DFT results

Crystal & Symmetry & Case & Functional & Result \\
\hline
Na2Zn2O3 & P43212 & - & r²SCAN & mean vibrational wavenumber of the Na sublattice 201 1/cm; mean vibrational wavenumber of the Zn sublattice 186 1/cm; mean vibrational wavenumber of the O sublattice 383 1/cm \\
rhombohedral BaHfB2O6 & R-3c & - & r²SCAN & centre wavenumber of the strongest Raman band 383 1/cm; percentage of the total Raman spectral area in the strongest line 21; Raman scattering efficiency S of the strongest mode 39 ×10⁻⁹ per cm per sr; Raman efficiency (total) 180 ×10⁻⁹ per cm per sr; orientationally averaged clamped-ion permittivity 3.20 \\
tetragonal AlGaCaSe4 & P4/nbm & at 300 K & r2SCAN+rVV10 & κL 2.5 W m-1 K-1; lattice contribution to thermal conductivity in the isotopically pure limit 2.5 W m-1 K-1; lattice thermal conductivity of a polycrystal with 100 nm grains 1.8 W m-1 K-1; phonon thermal diffusivity 1.6 mm²/s; CV per unit volume 1.56 MJ/(m³ K); anharmonic phonon linewidth as a percentage of phonon frequency (weighted by heat capacity) 1.9 \\
BaNb8O14 & Pbam & - & r²SCAN & isochoric specific heat capacity (298 K) 0.404 J/g·K \\